First-principles data

HSE06 on r2SCAN geometries run on amorphous indium zinc oxide with an atomic In:Zn ratio of 1:2, Zn atom (neighbours O at 1.94, 1.95 and 1.97 Å; H at 1.69 Å; nearest metal Zn at 2.88 Å; 1.69 Å from the defect) at an O vacancy holding one H (charge +1; as H on metal; the missing O was bonded to 2 In and 2 Zn; nearest metals Zn at 2.0 Å, In at 2.1 Å, Zn at 2.1 Å, In at 2.5 Å and Zn at 2.9 Å) (remark: such values missed their lab check; a learned potential made the glass) finished: quadrupole coupling C_Q of ⁶⁷Zn = -13.7 MHz, field-gradient asymmetry η = 0.14
r²SCAN run on amorphous indium zinc oxide with an atomic In:Zn ratio of 1:5, Zn atom (bonded to 4 O; 3.90 Å from the defect) at interstitial H (charge -1; as H on metal; nearest metals Zn at 1.7 Å, Zn at 1.7 Å, Zn at 1.7 Å, Zn at 3.3 Å and Zn at 3.4 Å) (remark: such values missed their lab check; a learned potential made the glass; usually not the lowest form at this charge) finished: quadrupole coupling C_Q of ⁶⁷Zn = 13.8 MHz, field-gradient asymmetry η = 0.55